First-principles data

revM06 gives indium disilicate (In₂Si₂O₇) [Fd3̄m] (under biaxial strain of -1% in the (001) plane) a calculated min. direct gap of 6.541 eV.